Computed values

Task: estimate the r2SCAN+rVV10 result for La6CN2 (C2/m).
Answer: mean Bader basin volume (La) 31.7 Å³, mean Bader basin volume (C) 17.8 Å³ and mean Bader basin volume (N) 15.0 Å³